DFT results

We ran ωB97M-V//PBE0-D3(BJ) on the gas-phase reaction InMe2(NiPr2) → InMe2(NHiPr) + propene (remark: not checked against measurements) and found that its activation enthalpy at 298 K (one step) is 269.6 kJ/mol, its Gibbs energy of activation at 298 K and 1 bar (one step) is 270 kJ/mol, its Gibbs energy of activation at 500 K and 1 bar (one step) is 269 kJ/mol and its Gibbs energy of activation at 700 K and 1 bar (one step) is 269 kJ/mol. When the gas-phase reaction NbBr5 + NH3 → NbBr4(NH2) + HBr is calculated with ωB97M(2)//PBE0-D3(BJ) (remark: not checked against measurements; the barrier from the reactants' complex may be much higher), the activation enthalpy at 298 K (one step, from separated reactants) is 40.3 kJ/mol. When the gas-phase reaction HfCpCl3 + cyclo[OSiH2OSiH2OSiH2OSiH2] → Hf(OSiH2OSiH2OSiH2OSiH2(cyclo[CHCHCHCHCH]))Cl3 (second reactant: a molecular model of a siloxane ring of four Si; surface modeled: silica) is calculated with PW6B95-D3(BJ)//ωB97X-D3(BJ) (remark: not checked against measurements; another of the model's groups binds in the highest saddle, which may lie too low), the activation enthalpy at 298 K (from separated reactants, singlet path) is 140.8 kJ/mol. We ran PW6B95-D3(BJ)//ωB97X-D3(BJ) on the oxo-transfer reaction MoCl4 + N2O → MoOCl4 + N2 in the gas phase (remark: the same calculation in ωB97M-V missed its lab check on activation energies) and found that its activation enthalpy at 298 K (from separated reactants, triplet path) is 139.1 kJ/mol. When the gas-phase reaction HfCp2Cl2 + Si(OH)2(OSiH3)2 → Hf(OSi(OH)(OSiH3)2)Cp2Cl + HCl (second reactant: a molecular model of a geminal silanol; surface modeled: silica) is calculated with r2SCAN-D4//ωB97X-D3(BJ) (remark: not checked against measurements; the saddle lies below the separated products), the activation enthalpy at 298 K (from separated reactants, singlet path) is -14.8 kJ/mol. When the gas-phase reaction Co(MeCp)(cod) + H2 → CoH(cod) + MeCpH (cod: 1,5-cyclooctadiene) is calculated with ωB97M-V//PBE0-D3(BJ) (remark: not checked against measurements; spin-contaminated; the products need a change of spin; oxidative addition wasn't searched), the activation enthalpy at 298 K (one step, from separated reactants) is 229.7 kJ/mol, the Gibbs energy of activation at 298 K and 1 bar (one step, from separated reactants) is 259 kJ/mol, the Gibbs energy of activation at 500 K and 1 bar (one step, from separated reactants) is 281 kJ/mol and the Gibbs energy of activation at 700 K and 1 bar (one step, from separated reactants) is 304 kJ/mol. We ran r2SCAN-D4//PBE0-D3(BJ) on the gas-phase reaction SiCl3N(CH3)2 → CH3NCH2 + SiHCl3 (remark: the same calculation in ωB97M-V missed its lab check on main-group barriers) and found that its activation enthalpy at 298 K (one step) is 300.8 kJ/mol. When the gas-phase reaction GeCl3(NEt2) → GeCl3(NHEt) + C2H4 is calculated with ωB97M-V//PBE0-D3(BJ) (remark: not checked against measurements), the activation enthalpy at 298 K (one step) is 300.0 kJ/mol, the Gibbs energy of activation at 298 K and 1 bar (one step) is 300 kJ/mol, the Gibbs energy of activation at 500 K and 1 bar (one step) is 300 kJ/mol and the Gibbs energy of activation at 700 K and 1 bar (one step) is 299 kJ/mol. We ran r2SCAN-D4//PBE0-D3(BJ) on the gas-phase reaction ZnF2 + H2O → ZnF(OH) + HF (remark: not checked against measurements; the saddle lies below the separated products; the reactants first form a complex; the barrier from the reactants' complex may be much higher) and found that its activation enthalpy at 298 K (one step, from separated reactants) is -23.2 kJ/mol. When the gas-phase reaction BHF2 → BF + HF is calculated with CCSD(T)//PBE0-D3(BJ) (remark: the same calculation in ωB97M-V missed its lab check on main-group barriers), the activation enthalpy at 298 K (one step) is 426.4 kJ/mol. We ran r2SCAN-D4//ωB97X-D3(BJ) (ωB97X-V for some structures) on the gas-phase reaction Ru(C6H6) + Si(NH2)4 → RuH(NHSi(NH2)3)(C6H6) (second reactant: a molecular model of an amino group; surface modeled: silicon nitride) (remark: not checked against measurements; another of the model's groups binds in the highest saddle, which may lie too low) and found that its activation enthalpy at 298 K (from separated reactants, triplet path) is -30.6 kJ/mol. We ran ωB97M-V//PBE0-D3(BJ) on the gas-phase reaction Ir(hfac)(CO)2 → Ir(CF3)(CO)2 + CF3C(O)CHCO (hfac: hexafluoroacetylacetonate) (remark: this method missed its lab check on main-group barriers; the saddle lies below the separated products; a bond opens before this saddle, over an unknown barrier) and found that its activation enthalpy at 298 K (one step) is 256.7 kJ/mol. When the gas-phase reaction SnMe4 + H2S → SnMe3(SH) + CH4 is calculated with PBE0-D3(BJ) (remark: not checked against measurements; the barrier from the reactants' complex may be much higher), the activation enthalpy at 298 K (one step, from separated reactants) is 130.9 kJ/mol and the activation entropy at 298 K and 1 bar (one step, from separated reactants) is -135 J/(mol K). When the formation of RhH(Me-amd)Cl(CO)2 from Rh(Me-amd)(CO)2 and HCl by gas-phase oxidative addition (Me-amd: N,N'-dimethylacetamidinate) is calculated with PW6B95-D3(BJ)//ωB97X-D3(BJ) (remark: the same calculation in ωB97M-V missed its lab check on activation energies), the activation enthalpy at 298 K (from separated reactants, singlet path) is 69.7 kJ/mol. We ran PBE0-D3(BJ) on the gas-phase reaction SiMe2(OMe)2 → SiHMe2(OMe) + HCHO (remark: not checked against measurements) and found that its activation enthalpy at 298 K (one step) is 287.8 kJ/mol and its activation entropy at 298 K and 1 bar (one step) is -11 J/(mol K). When the gas-phase protolysis TiF4 + (CH3)3CNH2 → Ti((CH3)3CNH)F3 + HF is calculated with PW6B95-D3(BJ)//ωB97X-D3(BJ) (remark: the same calculation in ωB97M-V missed its lab check on activation energies; the saddle lies below the separated products), the activation enthalpy at 298 K (from separated reactants, singlet path) is 60.1 kJ/mol. We ran PBE0-D3(BJ)//ωB97X-D3(BJ) on the bimolecular oxidative-addition reaction between RhCl(CO)(g) and H2O(g) producing RhH(OH)Cl(CO)(g) (remark: the same calculation in ωB97M-V missed its lab check on activation energies) and found that its activation enthalpy at 298 K (from separated reactants, triplet path) is 148.1 kJ/mol. When the gas-phase protolysis Ru(EtCp)(dmpd) + CH3OH → Ru(CH3O)(EtCp) + Hdmpd (Hdmpd: 2,4-dimethyl-1,3-pentadiene, dmpd: 2,4-dimethylpentadienyl) is calculated with r2SCAN-D4//ωB97X-D3(BJ) (remark: the same calculation in ωB97M-V missed its lab check on activation energies; the saddle lies below the separated products), the activation enthalpy at 298 K (from separated reactants, singlet path) is 51.2 kJ/mol. We ran ωB97M(2)//PBE0-D3(BJ) on the gas-phase reaction SiPh(OMe)3 + NH3 → Si(NH2)(OMe)3 + C6H6 (remark: not checked against measurements; the barrier from the reactants' complex may be much higher) and found that its activation enthalpy at 298 K (one step, from separated reactants) is 189.9 kJ/mol. When the gas-phase reaction Ru(EtCp)Me(CO)2 + H2 → Ru(EtCp)H(CO)2 + CH4 is calculated with PBE0-D3(BJ) (remark: not checked against measurements; oxidative addition wasn't searched), the activation enthalpy at 298 K (one step, from separated reactants) is 185.5 kJ/mol and the activation entropy at 298 K and 1 bar (one step, from separated reactants) is -99 J/(mol K). When the gas-phase reaction MoOBr4 + H2 → Mo(O)HBr3 + HBr is calculated with ωB97M-V//PBE0-D3(BJ) (remark: not checked against measurements), the activation enthalpy at 298 K (one step, from separated reactants) is 115.8 kJ/mol, the Gibbs energy of activation at 298 K and 1 bar (one step, from separated reactants) is 150 kJ/mol, the Gibbs energy of activation at 500 K and 1 bar (one step, from separated reactants) is 174 kJ/mol and the Gibbs energy of activation at 700 K and 1 bar (one step, from separated reactants) is 199 kJ/mol. We ran ωB97M-V//ωB97X-D3(BJ) on the gas-phase ligand exchange MoOCl4 + SiH3N(CH3)2 → MoO(N(CH3)2)Cl3 + SiH3Cl (remark: not checked against measurements) and found that its activation enthalpy at 298 K (from separated reactants, singlet path) is 16.7 kJ/mol. When the gas-phase silylation Ru(EtCp)(dmpd) + SiH4 → Ru(SiH3)(dmpd) + EtCpH (EtCpH: 1-ethylcyclopentadiene, dmpd: 2,4-dimethylpentadienyl) is calculated with PW6B95-D3(BJ)//ωB97X-D3(BJ) (remark: not checked against measurements; the saddle lies below the separated products; part of the path wasn't followed, so the barrier may be higher), the activation enthalpy at 298 K (from separated reactants, singlet path) is 138.6 kJ/mol. When the gas-phase oxidative addition RhCl(CO)2 + SiH2Cl2 → Rh(SiH2Cl)Cl2(CO)2 is calculated with PBE0-D3(BJ)//ωB97X-D3(BJ) (remark: the same calculation in ωB97M-V missed its lab check on activation energies), the activation enthalpy at 298 K (from separated reactants, singlet path) is -33.2 kJ/mol. We ran optB88-vdW//PBE0-D3(BJ) on the gas-phase reaction SiCl3OCH(CH2N(CH3)2)(CH3) → CH3N(CH3)CH2C(CH3)O + SiHCl3 (remark: the same calculation in ωB97M-V missed its lab check on main-group barriers) and found that its activation enthalpy at 298 K (one step) is 227.4 kJ/mol. When the gas-phase ligand exchange Co(CH2CHCH2)(CO)3 + SiH3N(CH3)2 → Co(N(CH3)2)(CO)3 + SiH3CH2CHCH2 is calculated with PW6B95-D3(BJ)//ωB97X-D3(BJ) (remark: not checked against measurements), the activation enthalpy at 298 K (from separated reactants, triplet path) is 169.1 kJ/mol. When the gas-phase reaction IrCp(chd) + H2 → IrH(chd) + CpH (chd: 1,3-cyclohexadiene) is calculated with PBE0-D3(BJ) (remark: not checked against measurements; the saddle lies below the separated products; oxidative addition wasn't searched), the activation enthalpy at 298 K (one step, from separated reactants) is 141.2 kJ/mol and the activation entropy at 298 K and 1 bar (one step, from separated reactants) is -106 J/(mol K). We ran ωB97M(2)//PBE0-D3(BJ) on the gas-phase reaction TaMe5 + HF → TaMe4F + CH4 (remark: not checked against measurements; the reactants first form a complex; the barrier from the reactants' complex may be much higher) and found that its activation enthalpy at 298 K (one step, from separated reactants) is -10.1 kJ/mol. We ran CCSD(T)//PBE0-D3(BJ) on the gas-phase reaction SiMe3(OiPr) → SiMe3(OH) + propene (remark: not checked against measurements) and found that its activation enthalpy at 298 K (one step) is 263.0 kJ/mol. When the gas-phase reaction Ru(C2H5)Cp(CO)2 + Si(OH)(NH2)3 → Ru(OSi(NH2)3)(C2H5)(CO)2 + CpH (second reactant: a molecular model of a silanol on nitride; surface modeled: silicon nitride) is calculated with PW6B95-D3(BJ)//ωB97X-D3(BJ) (remark: not checked against measurements; the saddle lies below the separated products; another of the model's groups binds in the highest saddle, which may lie too low; part of the path wasn't followed, so the barrier may be higher), the activation enthalpy at 298 K (from separated reactants, singlet path) is 76.2 kJ/mol. When TiF4 + N2H4 → Ti(NH2NH)F3 + HF (gas-phase protonolysis) is calculated with PBE0-D3(BJ)//ωB97X-D3(BJ) (remark: the same calculation in ωB97M-V missed its lab check on activation energies; the saddle lies below the separated products), the activation enthalpy at 298 K (from separated reactants, singlet path) is 28.5 kJ/mol. When the gas-phase reaction PH2(OiPr) → PH + iPrOH is calculated with PBE0-D3(BJ) (remark: not checked against measurements; the products need a change of spin), the activation enthalpy at 298 K (one step) is 254.7 kJ/mol and the activation entropy at 298 K and 1 bar (one step) is 1 J/(mol K).